| crystal | system | theory | remark | initial-state O 1s core-level binding energy shift relative to the O average in the defect-free film [eV] | O 1s binding energy shift in the initial-state approximation, relative to the same atom without the defect [eV] |
|---|---|---|---|---|---|
| a-InGaZnO4 model prepared by cooling at 3 K/ps | O atom (bonded to 1 In, 2 Ga and 1 Zn; to 1 In, 1 Ga and 1 Zn without the defect; 2.60 Å from the defect) at an O vacancy holding one H (charge +1; as H on metal; the missing O was bonded to 3 Ga; nearest metals Ga at 1.6 Å, Ga at 2.1 Å, Ga at 2.7 Å, Ga at 2.8 Å and In at 3.3 Å) | DFT (r2SCAN) | not checked against measurements; a learned potential made the glass; includes a lasting rearrangement of the glass; without the cell's charged background, about 0.2 eV higher per unit of positive charge; with the core hole its sign may differ | 0.10 | -0.07 |